Calculated properties

reaction Ru(CO)4* → Ru(CO)3* + CO* on Ru/Si-terminated CsCl-type RuSi(110) precovered with 6.2 CH3 per nm², 0.97 nm² surface supercell by harmonic transition-state theory on optB88-vdW//rev-vdW-DF2 (remark: the same calculation in rev-vdW-DF2 missed its lab check on clean surfaces' barriers; the surface itself rearranges; the layer rearranges into a higher form than its reference, and a lower one may exist; no saddle, as the path falls straight to the products; may be too fast, as any rise to the separated fragments isn't counted) → log10 of the reactive sticking coefficient at 300 °C, neglecting site blocking by the layer 0.0
reaction Ru(EtCp)2* → Ru(cyclo[C(CH2CH3)CCHCHCH])(EtCp)* + H* on Ru(10-15) precovered with 1.2 (EtCp) per nm², 1.69 nm² surface supercell by harmonic transition-state theory on rev-vdW-DF2 (remark: this method missed its lab check on clean surfaces' barriers; may be too fast, as any rise to the separated fragments isn't counted) → log10 of the reactive sticking coefficient at 300 °C, neglecting site blocking by the layer 0.0
N$_2$H$_4$* dissociation to 2 NH$_2$* on the Mo(110) surface covered with 1.1 C$_6$H$_6$ per nm², 1.75 nm² surface supercell by harmonic transition-state theory on r2SCAN+rVV10//rev-vdW-DF2 (remark: the same calculation in rev-vdW-DF2 missed its lab check on clean surfaces' barriers; any barrier to entering the layer is left out) → log10 of the reactive sticking coefficient at 300 °C, neglecting site blocking by the layer 0.0
N$_2$H$_4$* → 2 NH$_2$* on Cp-precovered Rh(211) (1.7 Cp/nm²), 1.78 nm² surface supercell by harmonic transition-state theory on optB88-vdW//rev-vdW-DF2 (remark: the same calculation in rev-vdW-DF2 missed its lab check on clean surfaces' barriers; the search may have missed a lower arrangement of the layer; any barrier to entering the layer is left out) → log10 of the reactive sticking coefficient at 300 °C, neglecting site blocking by the layer 0.0
(CH$_3$)$_3$CNH$_2$* dissociation to CH$_3$C(CH$_2$)(CH$_3$)NH$_2$* + H* on PF$_3$/Ir(111) with 2.9 PF$_3$ species/nm², 1.03 nm² surface supercell by harmonic transition-state theory on optB88-vdW//rev-vdW-DF2 (remark: the same calculation in rev-vdW-DF2 missed its lab check on clean surfaces' barriers; any barrier to entering the layer is left out; may be too fast, as any rise to the separated fragments isn't counted) → log10 of the reactive sticking coefficient at 300 °C, neglecting site blocking by the layer 0.0
the reaction H2* → 2 H* on Si-terminated tetragonal MoSi2(112) precovered with 8.1 Cl per nm², 1.24 nm² cell by harmonic transition-state theory on optB88-vdW//rev-vdW-DF2 (remark: the same calculation in rev-vdW-DF2 missed its lab check on clean surfaces' barriers; the layer has a lower arrangement that the search missed; the surface itself rearranges; counts from the reactant's rearranged layer; may include a further rebuilding of the surface; DFT didn't follow the whole path) → log10 of the reactive sticking coefficient at 300 °C, neglecting site blocking by the layer -9.1
elementary step AlCl3* → AlCl2* + Cl* on CoAl(110) (Al/Co termination, CO precoverage 6.6 nm⁻²), 0.91 nm² surface supercell by harmonic transition-state theory on rev-vdW-DF2 (remark: this method missed its lab check on clean surfaces' barriers; the saddle has no imaginary mode on a rigid slab; the layer rearranges into a higher form than its reference, and a lower one may exist; may be too fast, as any rise to the separated fragments isn't counted) → log10 of the reactive sticking coefficient at 300 °C, neglecting site blocking by the layer -3.0
reaction Ni(Me-amd)2* → Ni(CH3NC(CH3)NCH2)(Me-amd)* + H* on Al/Ni-terminated NiAl(110) precovered with 12.2 Al per nm², 1.64 nm² cell, Me-amd: N,N'-dimethylacetamidinate by harmonic transition-state theory on optB88-vdW//rev-vdW-DF2 (remark: the same calculation in rev-vdW-DF2 missed its lab check on clean surfaces' barriers; the surface itself rearranges; may be too fast, as any rise to the separated fragments isn't counted) → base-10 logarithm of the reactive sticking coefficient at 300 °C 0.0
reaction SiH2Cl2* → SiH2Cl* + Cl* on Si-terminated MnP-type RhSi(011) (axes b < a < c) precovered with 8.8 Cl per nm², 1.58 nm² surface supercell by harmonic transition-state theory on RPBE//rev-vdW-DF2 → log10 of the reactive sticking coefficient at 300 °C, neglecting site blocking by the layer -31.3
the reaction Ni(CH2CHCH2)(Cp)* → Ni(Cp)* + CH2CHCH2* on Ni/Si-terminated NiSi(111) precovered with 4.3 I per nm², 1.16 nm² cell by harmonic transition-state theory on rev-vdW-DF2 (remark: this method missed its lab check on clean surfaces' barriers; the layer rearranges into a higher form than its reference, and a lower one may exist; any barrier to entering the layer is left out; may be too fast, as any rise to the separated fragments isn't counted) → log10 of the reactive sticking coefficient at 300 °C, neglecting site blocking by the layer -8.5
the reaction SiH3CH3* → SiH2CH3* + H* on Si-terminated tetragonal WSi2(112) precovered with 14.5 Si per nm², 1.24 nm² cell by harmonic transition-state theory on r2SCAN+rVV10//rev-vdW-DF2 (remark: the same calculation in rev-vdW-DF2 missed its lab check on clean surfaces' barriers; the surface itself rearranges; the layer rearranges into a lower form than its reference; the search may have missed a lower arrangement of the layer) → base-10 logarithm of the reactive sticking coefficient at 300 °C -1.9
reaction Ni(CH2CHCH2)(Cp)* → Ni(Cp)* + CH2CHCH2* on Ni-terminated δ-Ni2Si(100) (axes b < a < c) precovered with 4.8 I per nm², 1.05 nm² surface supercell by harmonic transition-state theory on RPBE//rev-vdW-DF2 (remark: a lower path may have been missed; DFT didn't follow the whole path; may be too fast, as any rise to the separated fragments isn't counted) → log10 of the reactive sticking coefficient at 300 °C, neglecting site blocking by the layer -24.5
dissociation of adsorbed CH$_4$ into adsorbed CH$_3$ and adsorbed H on the Al-terminated (110) surface of Al$_3$Ti precovered with 8.6 CH$_3$ per nm², 1.4 nm² surface supercell by harmonic transition-state theory on RPBE//rev-vdW-DF2 (remark: the layer has a lower arrangement that the search missed; the surface itself rearranges; counts from the reactant's rearranged layer; the top may be too high, as its layer is in a higher form than the reactant's; the layer is metastable) → log10 of the reactive sticking coefficient at 300 °C, neglecting site blocking by the layer -33.6
reaction Al(CH3CH(CH2)CH3)3* → Al(CH3CH(CH2)CH3)2* + CH3CH(CH2)CH3* on Al-terminated θ-CuAl2(001) precovered with 7.1 Cl per nm², 1.83 nm² surface supercell by harmonic transition-state theory on rev-vdW-DF2 (remark: this method missed its lab check on clean surfaces' barriers; the surface itself rearranges; the layer rearranges into a higher form than its reference, and a lower one may exist; any barrier to entering the layer is left out; may be too fast, as any rise to the separated fragments isn't counted) → log10 of the reactive sticking coefficient at 300 °C, neglecting site blocking by the layer -7.7
surface reaction CoH(PF$_3$)$_4$(ads) → Co(PF$_3$)$_4$(ads) + H(ads) on Co/Si-terminated CoSi(100) initially covered with CH$_3$ at 5.1 per nm², 1.56 nm² surface supercell by harmonic transition-state theory on r2SCAN+rVV10//rev-vdW-DF2 (remark: the same calculation in rev-vdW-DF2 missed its lab check on clean surfaces' barriers; the barrier may be too high, as the path starts above the reactants' lowest state; the slab's lower magnetic state isn't used; may be too fast, as any rise to the separated fragments isn't counted) → log10 of the reactive sticking coefficient at 300 °C, neglecting site blocking by the layer -9.3
reaction Ru(dmbd)(CO)3* → Ru(dmbd)(CO)2* + CO* on Al-terminated RuAl(100) precovered with 22.3 Ru per nm², 1.61 nm² cell, dmbd: 2,3-dimethylbutadiene by harmonic transition-state theory on optB88-vdW//rev-vdW-DF2 (remark: the same calculation in rev-vdW-DF2 missed its lab check on clean surfaces' barriers; the search may have missed a lower arrangement of the layer; may be too fast, as any rise to the separated fragments isn't counted) → base-10 logarithm of the reactive sticking coefficient at 300 °C 0.0
SiH$_3$Cl* → SiH$_2$Cl* + H* on the Si-terminated NbSi$_2$(10-12) surface with 3.9 N(CH$_3$)$_2$/nm² preadsorbed, 1.53 nm² surface supercell by harmonic transition-state theory on optB88-vdW//rev-vdW-DF2 (remark: the same calculation in rev-vdW-DF2 missed its lab check on clean surfaces' barriers; the layer rearranges into a higher form than its reference, and a lower one may exist; any barrier to entering the layer is left out) → log10 of the reactive sticking coefficient at 300 °C, neglecting site blocking by the layer -3.0
reaction Pt(CH3)3(Cp)* → Pt(CH3)3* + (Cp)* on Si-terminated PtSi(011) (axes b < a < c) precovered with 17.7 Pt per nm², 1.58 nm² surface supercell by harmonic transition-state theory on RPBE//rev-vdW-DF2 (remark: the barrier may be far too high, as the path may not begin at the reactant's lowest pose; the surface itself rearranges; may be too fast, as any rise to the separated fragments isn't counted) → base-10 logarithm of the reactive sticking coefficient at 300 °C -13.8
the reaction MoOCl4* → MoCl4* + O* on Si-terminated Mo3Si(110) precovered with 17.7 Mo per nm², 1.35 nm² cell by harmonic transition-state theory on optB88-vdW//rev-vdW-DF2 (remark: the same calculation in rev-vdW-DF2 missed its lab check on clean surfaces' barriers; the saddle has no imaginary mode on a rigid slab; may be too fast, as any rise to the separated fragments isn't counted; a reactant or product has no intact minimum) → base-10 logarithm of the reactive sticking coefficient at 300 °C 0.0